First-principles data

PBE0-D3(BJ)//ωB97X-D3(BJ) gives the gas-phase dissociative electron attachment e⁻ + Sn(NEtMe)4 → Sn(NEtMe)3 + NEtMe⁻ (remark: not checked against measurements) a thermochemical threshold energy at 0 K of 1.71 eV. LC-ωPBE-D3(BJ)/SMD//B3LYP-D4 gives Si–Ge bond cleavage in SiH(GeH<sub>3</sub>)(OH)-GeH<sub>3</sub> (a cluster model of SiGe) by F⁻ in aqueous solution (with 3 extra explicit water molecules and 1 M etchant, via an associative route) (remark: this method missed its lab check; the change with temperature is unreliable; ωB97M-V's barriers for Ge and SiGe are far above those from measured etch rates) a log10 of the Eyring rate per bond in s⁻¹ (80 °C, 1 mol/L of etchant) of 2.1. B3LYP-D4/C-PCM gives the fifth transition state in the aqueous cleavage of the Si-O bond of SiF3-OSiH3 (a cluster model of SiO2) by water (helped by F⁻) (3 further explicit waters, etchant at 1 mol/L, associative path; at this point: 3 H transfers) a Si-O distance (bond to the leaving group) of 1.851 Å and a magnitude of the imaginary frequency of 498 cm-1. DFT (r2SCAN) predicts that an O atom (bonded to 1 In and 3 Zn; 3.35 Å from the defect) at interstitial H (charge +1; as a hydroxyl; nearest metals Zn at 2.3 Å, In at 2.3 Å, Zn at 2.4 Å, Ga at 2.7 Å and Zn at 3.0 Å) in amorphous In-Ga-Zn oxide (In:Ga:Zn = 2:1:3) (remark: not checked against measurements; a learned potential made the glass; without the cell's charged background, about 0.2 eV higher per unit of positive charge; with the core hole its sign may differ) has an initial-state O 1s binding-energy shift (relative to its element's mean in the defect-free film) of 0.13 eV and an initial-state O 1s binding-energy shift (relative to the same atom without the defect) of 0.14 eV.